Calculations on CrTa₂O₆ [P2₁/c] with a study of an altermagnet's splitting in HSE06 (with r²SCAN+U's k-mesh correction) (remark: from a coarse k-mesh) yield a mean AM spin splitting at the HSE06 level of 0.019 eV. With a study of an altermagnet's splitting in HSE06 (with r²SCAN's k-mesh correction), we obtain for CuMnFeTe₃ [Cc] (remark: from a coarse k-mesh) a mean AM spin splitting at the HSE06 level of 0.064 eV. Calculations on Cu(OH)F [Pna2₁] with a study of an altermagnet's splitting in HSE06 (with r²SCAN's k-mesh correction) yield a mean AM spin splitting at the HSE06 level of 0.013 eV. With a test of r²SCAN+U's magnetic order (no splitting calculated), we obtain for orthorhombic YMnO₃ a mean AM spin splitting at the HSE06 level of 0.000 eV. Calculations on Mg₄Mn₂HfO₈ [I4/mmm] with a study of an altermagnet's splitting in HSE06 (with r²SCAN+U's k-mesh correction) (remark: from a coarse k-mesh) yield a mean AM spin splitting at the HSE06 level of 0.061 eV. With a test of r²SCAN+rVV10's magnetic order (no splitting calculated), we obtain for LiMn₄P₃ [I4̄m2] a mean AM spin splitting at the HSE06 level of 0.000 eV. With a study of an altermagnet's splitting in HSE06 (with r²SCAN+U+rVV10's k-mesh correction), we obtain for CsW₂Cl₇ [P4₂/mmc] a mean AM spin splitting at the HSE06 level of 0.031 eV. Calculations on CsNi₂F₆ [Fd3̄m] with a test of r²SCAN+U's magnetic order (no splitting calculated) yield a mean AM spin splitting at the HSE06 level of 0.000 eV. Calculations on MnTiF₆ [R3̄] with a test of r²SCAN+U's magnetic order (no splitting calculated) yield a mean AM spin splitting at the HSE06 level of 0.000 eV. With a study of an altermagnet's splitting in HSE06 (with r²SCAN+U's k-mesh correction), we obtain for tetragonal LiMnO₂ [I4₁/amd] a mean AM spin splitting at the HSE06 level of 0.078 eV. With a test of r²SCAN+U's magnetic order (no splitting calculated), we obtain for CoMnO₃ [R3c] a mean AM spin splitting at the HSE06 level of 0.000 eV. Calculations on AlV₂O₅ [Fdd2] with a study of an altermagnet's splitting in HSE06 (with r²SCAN+U's k-mesh correction) (remark: from a coarse k-mesh) yield a mean AM spin splitting at the HSE06 level of 0.293 eV. With a test of r²SCAN+U's magnetic order (no splitting calculated), we obtain for kotoite-type Co₃(BO₃)₂ a mean AM spin splitting at the HSE06 level of 0.000 eV. With a test of r²SCAN+rVV10's magnetic order (no splitting calculated), we obtain for VSe2I2 [C2/m] a mean AM spin splitting at the HSE06 level of 0.000 eV. With a study of an altermagnet's splitting in HSE06 (with r²SCAN's k-mesh correction), we obtain for NaLiNi₂F₆ [Pc] (remark: from a coarse k-mesh) a mean AM spin splitting at the HSE06 level of 0.010 eV. Calculations on K4ScCr2F12 [Cm] with a test of r²SCAN+U's magnetic order (no splitting calculated) yield a mean AM spin splitting at the HSE06 level of 0.000 eV. With a test of r²SCAN+U+rVV10's magnetic order (no splitting calculated), we obtain for Co₂(PO₄)F [C2/c] a mean AM spin splitting at the HSE06 level of 0.000 eV. Calculations on NiPdF4 [P-421m] with a study of an altermagnet's splitting in HSE06 (with r²SCAN+U's k-mesh correction) (remark: from a coarse k-mesh) yield a mean AM spin splitting at the HSE06 level of 0.041 eV. With a test of r²SCAN's magnetic order (no splitting calculated), we obtain for TlPdF₃ [Fd3̄m] a mean AM spin splitting at the HSE06 level of 0.000 eV. Calculations on V₂SCl₃ [C2/c] with a test of r²SCAN+U+rVV10's magnetic order (no splitting calculated) yield a mean AM spin splitting at the HSE06 level of 0.000 eV. Calculations on Fe₃GaF₁₂ [R3̄c] with HSE yield a mean AM spin splitting at the HSE06 level of 0.000 eV. Calculations on CsAg₂F₅ [C2/c] with a study of an altermagnet's splitting in HSE06 (with r²SCAN+rVV10's k-mesh correction) yield a mean AM spin splitting at the HSE06 level of 0.042 eV. With a study of an altermagnet's splitting in HSE06 (with PBE+U's k-mesh correction), we obtain for FeMoO₄F [C2/c] a mean AM spin splitting at the HSE06 level of 0.037 eV. With a test of r²SCAN+U's magnetic order (no splitting calculated), we obtain for CsFeF₄ [P4/nmm] a mean AM spin splitting at the HSE06 level of 0.000 eV.